Simulation summary

At the r²SCAN level, Sc2TiIn3 (Cmmm) shows a logarithmic volume derivative of the magnetic moment of 0.75 and a bulk modulus of 78.4 GPa.
According to r²SCAN, Sc5ZrCo4 (P4/mmm) has a logarithmic volume derivative of the magnetic moment of 1.57 and a bulk modulus of 90.1 GPa.
At the r²SCAN level, Ca$_2$Mg$_3$Rh (R-3m, No. 166) shows a logarithmic volume derivative of the magnetic moment of 0.71 and a bulk modulus of 45.7 GPa.
According to r²SCAN, CrMn3As4 (P2/m) has a logarithmic volume derivative of the magnetic moment of 0.87 and a bulk modulus of 62.9 GPa.
According to r²SCAN, CaSc(BO$_3$)$_2$ (R-3, No. 148) has a logarithmic volume derivative of the magnetic moment of 0.13 and a bulk modulus of 105 GPa.
At the r²SCAN level, Zr4Co2Zn5 (P2/m) shows a logarithmic volume derivative of the magnetic moment of 2.47 and a bulk modulus of 104 GPa.
According to r2SCAN+rVV10, Eu3GaP3 (Cmce) has a logarithmic volume derivative of the magnetic moment of 0.02 and a bulk modulus of 57.4 GPa.
According to r²SCAN, Ti$_2$CrIr (P4/mmm, No. 123) has a logarithmic volume derivative of the magnetic moment of 3.28 and a bulk modulus of 187 GPa.